Calculated properties

rev-vdW-DF2 predicts that HfH(NH2)(a) → Hf(NH2)(a) + H(a) on HfN(100)-Hf/N has a Hf–H distance in the transition state, breaking bond of 3.42 Å, a modulus of the imaginary harmonic frequency of the transition structure on a rigid slab of 305 cm-1, a net charge on the adsorbate at the saddle point (Bader partitioning) of -0.46 e and a ΔZPE‡ (forward) of -0.06 eV.